Computed values

At the r2SCAN level, AgVMoTeO8 [P2_1/c] shows an incompressibility of 40 GPa. At the r2SCAN level, VB2 (vanadium diboride) [I4_1/amd] shows a G-modulus of 241 GPa and an elastic modulus of 570 GPa. In experiments on VB2 (P6/mmm), the Young's modulus is 510 GPa. According to r2SCAN, a (1 0 3)-oriented surface of CuAl3 [P4/mmm] has a surface energy γ of 1.08 J/m2. At the r2SCAN level, W2Fe3Si [P6_3/mmc] shows a net magnetic moment μ of 1.22 Bohr magnetons per atom. According to r2SCAN, a (2 0 -1)-oriented surface of NiSn [C2/m] (treated as non-magnetic) has a surface energy γ of 1.20 J/m2. According to r²SCAN+rVV10, TlIn3P4 [P-43m] has a density of 5.40 g/cm³, a ΔE vs. competing phases of 56 meV/atom and an energy of cohesion of 3.28 eV/atom. At the r2SCAN level, Ba3Ti14N21 [P3] shows a density of 4.64 g/cm³, a ΔE vs. competing phases of 32 meV/atom, an energy of cohesion of 6.13 eV/atom and an electronic density of states at the Fermi level N(E_F) of 0.25 per eV per atom. According to r2SCAN, HgIn4Ge4Si5As6 [Cc] has a net magnetic moment μ of 0.00 Bohr magnetons per atom. At the r2SCAN level, Zr5NiSb3 [P6_3/mcm] shows an average volume per atom of 20.6 Å^3/atom. According to r2SCAN, TiAl2Si [Pmma] has an average volume per atom of 15.2 Å^3/atom. At the r2SCAN level, LiVO2 [Fd-3m] shows a density of 4.29 g/cm³, a ΔE vs. competing phases of 38 meV/atom and an energy of cohesion of 5.53 eV/atom. In experiments on it, the density is 4.23 g/cm³ (high-pressure form, cubic, single crystal). According to r2SCAN, Mg2ScTaO6 [R3] has a net magnetic moment μ of 0.00 Bohr magnetons per atom. At the r2SCAN level, ScTi4N6 [Cmcm] shows a density of 4.80 g/cm³, a ΔE vs. competing phases of 4 meV/atom, an energy of cohesion of 6.51 eV/atom and an electronic density of states at the Fermi level N(E_F) of 0.15 per eV per atom. At the r2SCAN level, ScTi3S6 [P-1] shows an average volume per atom of 19.2 Å^3/atom. According to derived from HSE06, and from the study of self-trapping (r²SCAN, with the carrier's self-interaction removed), with any spin-orbit correction, K15Ga7Al8O28(NH2)F3 [P1] has a calculated separation of the self-trapped hole level from the CBM (any SOC correction included in the gap) of 2.19 eV. According to r2SCAN, Ni7Ge3 [C2/m] has a formation energy from the elements of -0.22 eV/atom.